Simulation summary

We ran PBEsol on Si_{Ga} in ScCu9Ga2 (No. 166) (1 out of 8) and found that its lattice constant a is 4.826 Å, its cell length c is 23.40 Å, its average distance from the dopant site to its 16 nearest neighbors is 2.859 Å and its volumetric strain based on volume per atom is -0.244 %.